Calculated properties

Within r2SCAN meta-GGA, V$_6$MoMn [Cmmm, orthorhombic] is found to have a crystallographic density D$_x$ of 7.214 g/cm3, an average nearest-neighbor distance ⟨d$_{NN}$⟩ of 2.544 Å, a lattice parameter a of 5.929 Å, a cell parameter along the b axis of 11.96 Å, a c-axis lattice parameter of 2.963 Å and an average distance between V and its 14 nearest neighbours of 2.749 Å.

Within r2SCAN meta-GGA, Cu$_2$CoIrS$_4$ [Pm, monoclinic] is found to have a crystallographic density D$_x$ of 6.099 g/cm3, an average nearest-neighbor distance ⟨d$_{NN}$⟩ of 2.187 Å, a lattice parameter a of 6.015 Å, a cell parameter along the b axis of 3.478 Å, a c-axis lattice parameter of 6.891 Å and an average distance between Ir and its 6 nearest neighbours of 2.360 Å.

Within r2SCAN meta-GGA, Rb$_2$KAg$_3$C$_6$ [C2/m, monoclinic] is found to have a crystallographic density D$_x$ of 3.242 g/cm3, an average nearest-neighbor distance ⟨d$_{NN}$⟩ of 1.916 Å, a lattice parameter a of 12.27 Å, a cell parameter along the b axis of 6.263 Å, a c-axis lattice parameter of 8.191 Å and an angle β between the conventional lattice vectors a and c of 99.74 °.

Within DFT (PBEsol), UNI [P4/nmm, tetragonal] is found to have a crystallographic density D$_x$ of 9.097 g/cm3, an average nearest-neighbor distance ⟨d$_{NN}$⟩ of 2.595 Å and an average distance between I and its 13 nearest neighbours of 3.635 Å.